Ge-doped rutile TiO2 (1 Ge replacing Ti in 8 formula units), (110) epi layer, fully strained to IrO2, sp. gr. Cm, ideal rutile cell setting, a ≤ b / r2SCAN+rVV10 (remark: not checked against measurements; for one orientation of the dopants; the cell is polar, so this may be a frozen ferroelectric's response; undoped rutile TiO2 comes out much too soft; includes local shifts around the defects) / polarization estimated from nominal ionic charges: 27.6 μC/cm2
perovskite SrTiO3 with 2 Nb for Ti and 1 Sr vacancy in 4 formula units, lowest arrangement found, stress-free, space group C2, pseudocubic axes a ≤ b ≤ c / DFT-PBEsol (remark: not checked against measurements; the cell is polar, so this may be a frozen ferroelectric's response; omits the quantum motion that keeps real SrTiO3 non-polar; includes local shifts around the defects) / polarization estimated from nominal ionic charges: 15.0 μC/cm2